{"compound": "Lu₃Ru₂In", "space_group": "Cmcm", "system": "(0 1 0) facet", "method": "r²SCAN+rVV10", "WF [eV]": 4.11}
{"compound": "La6Rh5", "space_group": "P-31m", "system": "(10-10) surface", "method": "r2SCAN", "WF [eV]": 2.47}
{"compound": "B2 MgAg", "system": "(2 1 0) facet", "method": "r2SCAN", "WF [eV]": 3.88}
{"compound": "ZrGeSi", "space_group": "Cmcm", "system": "(1 3 1) facet", "method": "PBEsol", "WF [eV]": 4.32}
{"compound": "TaNb", "space_group": "P4₂/mmc", "system": "(2 1 0) facet", "method": "r2SCAN", "WF [eV]": 3.95}
{"compound": "La₃Th₂Si₃C", "space_group": "P6₃/mcm", "system": "(112̄2) facet", "method": "r2SCAN", "WF [eV]": 2.88}
{"compound": "HfCoP", "space_group": "Pnma", "system": "(101) surface, no spin", "method": "r²SCAN+rVV10", "WF [eV]": 3.65}
{"compound": "ZrAu", "space_group": "P4/nmm", "system": "(001) surface", "method": "r2SCAN", "WF [eV]": 4.71}